Simulation summary

[ωB97X-D3(BJ)] gaseous LaCl3(PMe3)⁺, doublet, cation of: trichloro(trimethylphosphine)lanthanum: zero-point energy = 3.204 eV
[ωB97X-D3(BJ)] gaseous Sc(OEt)3⁺, doublet, cation of: triethoxoscandium: zero-point energy = 5.683 eV
[ωB97X-D3(BJ)] gaseous Hf(OMe)4(NMe3), name: tetramethoxo(trimethylamine)hafnium: zero-point energy = 7.892 eV
[ωB97X-D3(BJ)] gaseous Ti(GeH3)(NMe2)3, name: tris(dimethylamido)(germyl)titanium: zero-point energy = 7.363 eV
[ωB97X-D3(BJ)] gaseous Mn(OH)(Me-amd)⁺, quintet, cation of: (N,N'-dimethylacetamidinato)(hydroxo)manganese: zero-point energy = 3.943 eV
[ωB97X-D3(BJ)] gaseous Y(allyl)3, name: tris(allyl)yttrium: zero-point energy = 5.648 eV
[ωB97X-D3(BJ)] gaseous MoO2Cl2(thf)⁺, doublet, in loosely held pieces, cation of: dichlorodioxo(tetrahydrofuran)molybdenum: zero-point energy = 3.411 eV
[ωB97X-D3(BJ)] gaseous MgCp(SiMe3), name: (cyclopentadienyl)(trimethylsilyl)magnesium: zero-point energy = 5.348 eV